Within r²SCAN+rVV10, a shorted capacitor of wurtzite Al0.67Sc0.33N (0001) between Pt(111) electrodes (8 cation planes thick, ordered alloy with zigzag chains of the rarer cation, fcc Pt strained to fit the film, abrupt single-domain model, with Mg in place of all the outermost cations at its top interface, polarized toward the top interface, polarity named as it started, planes counted from the interface that the polarization points away from) (remark: not checked against measurements; the film didn't stay uniform, so its phase and any polarization are only the starting ones) is found to have a mean cation Bader charge in cation plane 7 of 2.23 e and a mean cation Bader charge in cation plane 8 of 1.66 e.
a free-standing (111) film of 2 cation layers cut from monoclinic (P21/c) Hf0.5Zr0.5O2 (Hf and Zr in alternate planes, in-plane lattice relaxed, with areas as cut, bare) was studied in r²SCAN+rVV10 (remark: not checked against measurements; the film left that phase as it relaxed, and what it became depends on the search), where its mean bond length of O bound to 3 cations (at the surface) equals 2.15 Å, its mean Bader charge of O bound to 3 cations (at the surface) equals -1.34 e, its mean bond length of O bound to 4 cations (at the surface) equals 2.15 Å and its mean Bader charge of O bound to 4 cations (at the surface) equals -1.34 e.
Within HSE06, tetragonal intermetallic LaGa6 in P4/nbm, tetragonal (structure optimized with r2SCAN) is found to have a mean Fermi velocity of 10.4 ×10⁵ m/s.
Within LDA, zinc and zirconium co-doped GaN, hexagonal BN-like polymorph with planarity enforced, 25% and 25% of cation sites respectively (no applied stress, one SQS realization with cell contents Ga24Zn12Zr12N48) (remark: not checked against measurements) is found to have an energy relative to the wurtzite phase of 180.7 meV per formula unit.
An O atom (bonded to 3 In and 1 Zn; 2.78 Å from the defect) at an O vacancy (charge 0; the missing O was bonded to 2 In and 2 Zn; nearest metals In at 1.4 Å, Zn at 2.0 Å, Zn at 2.0 Å, Zn at 3.3 Å and Ga at 3.3 Å) in InGaZnO4 (amorphous, quench rate = 270 K/ps) was studied in r2SCAN (remark: not checked against measurements; a learned potential made the glass; the structure isn't a minimum in HSE06; includes a lasting rearrangement of the glass; with the core hole its sign may differ), where its initial-state O 1s binding-energy shift (relative to its element's mean in the defect-free film) equals 0.25 eV and its initial-state O 1s binding-energy shift (relative to the same atom without the defect) equals -0.05 eV.
Within HSE06, Ta on Hf's site in HfO2 in Pca21 is found to have a distance from the Ta atom to its nearest neighbour, O (charge -3) of 2.02 Å, a displacement of the Ta atom from the lattice site (charge -3) of 0.72 Å, a distance from the Ta atom to its nearest neighbour, O (charge -5) of 2.07 Å and a displacement of the Ta atom from the lattice site (charge -5) of 0.67 Å.
the reaction CH3CH(CH3)OH* → CH3CH(CH3)O* + H* on N/Ti-terminated TiN(100) was studied in harmonic transition-state theory on r²SCAN+rVV10//rev-vdW-DF2 (remark: the same calculation in rev-vdW-DF2 missed its lab check on barriers), where its log10 of the forward rate constant in s⁻¹ (200 °C) equals 10.4, its log10 of the forward rate constant in s⁻¹ (300 °C) equals 10.8, its log10 of the forward rate constant in s⁻¹ (400 °C) equals 11.0, its log10 of the backward rate constant in s⁻¹ (300 °C, per site at unit coverages) equals 5.3 and its log10 of the reaction probability per collision from the gas (300 °C) equals 0.0.
the reaction Al(CH3CH(CH2)CH3)I2* → AlI2* + CH3CH(CH2)CH3* on Al-terminated Al3Ta(110) was studied in RPBE//rev-vdW-DF2 (remark: this method puts whole depositions too far uphill), where its reaction energy (each species adsorbed separately) equals 0.19 eV.
the gas-phase electron–CF2BrCF2Br collision process yielding the CF2BrCFBr⁺ fragment ion, a neutral F atom and 2 free electrons (parent molecule: 1,2-dibromotetrafluoroethane) was studied in B2GP-PLYP-D3(BJ)//ωB97X-D3(BJ) (remark: this method's mean absolute error is over its lab check's limit), where its thermochemical threshold energy at 0 K equals 13.23 eV.
H2 adsorbed on β-Si3N4(0001) with 6.0 OH and 6.0 NH per nm², carrying the product of Ru(dmbd)(CO)3 → Ru(dmbd)(CO)2* + CO (supercell area of 1.50 nm²) was studied in ωB97M-V//r²SCAN+rVV10 (remark: not checked against measurements; the slab has a lower form), where its molecular adsorption energy (negative if bound) equals -0.09 eV.
Within r2SCAN, the intrinsic stacking fault on (111) in SiC in F-43m (with 10×10²⁰ free electrons per cm³) is found to have an expansion normal to the fault of 0.017 Å.
the electron-impact fragmentation of NiHBr gas into the cation NiH⁺ and the atomic anion Br⁻ was studied in ωB97M-V//ωB97X-D3(BJ) (remark: not checked against measurements), where its thermochemical threshold energy at 0 K equals 8.10 eV.
the rutile phase of TiO2 ((110) film clamped to the lattice of RhO2, space group Cmm2) was studied in LDA (remark: not checked against measurements), where its strain energy relative to the stress-free cell equals 82.1 meV per formula unit, its mean in-plane stress (positive if tensile) equals 3.6 GPa, its strain imposed on the film's plane through the basal lattice constant (positive if tensile) equals -2.71 % and its strain imposed on the film's plane through lattice constant c (positive if tensile) equals 4.85 %.
Within r²SCAN ΔSCF on r²SCAN+rVV10 geometries, a C atom (in C5HF6O2, which has no bond to the surface; bonded to H and 2 C) of reacted hexafluoroacetylacetone (enol) (split into C5HF6O2 (with no bond to the surface) and H (on O)) on hydroxylated α-Al2O3(0001) (15.3 bridging OH/nm²) (adsorbate coverage of 0.73 per nm²) (remark: not checked against measurements; other products may be lower) is found to have a core-level C 1s binding-energy shift (relative to C bonded to H and 2 C in gaseous Hhfac) of -2.83 eV, an initial-state part of the C 1s shift (relative to C bonded to H and 2 C in gaseous Hhfac) of -1.87 eV and a final-state (screening) part of the C 1s shift (relative to C bonded to H and 2 C in gaseous Hhfac) of -0.96 eV.
Within PBEsol, the band of the Hf-O stretch of OH bonded to Hf (mixed with the motion of the slab's own bonds; the highest in wavenumber of 3 such; one mode per cell) at the reacting site before the step Hf-O-H* + ZrCl4 → Hf-O-ZrCl3* + HCl (earlier: HfCl4 binds at O-H and loses Cl as HCl, then H2O replaces the grafted group's Cl with OH, releasing HCl (three times)) on (101)-oriented alpha-cristobalite SiO2 with 4.9 Q3 Si-OH surface sites per nm² (simulation cell of 1.6 nm²) (remark: not checked against measurements; less sure, as it couples to atoms that were held) is found to have an infrared intensity (per cell, field normal to the surface) of 79 km/mol.
Within r2SCAN, the (21-34)-twin boundary in WC-prototype MoP (remark: not checked against measurements) is found to have a work of separation to the crystal's plain, relaxed faces of 2.97 J/m² and a work of cleaving the perfect crystal on the boundary's planes of 4.82 J/m².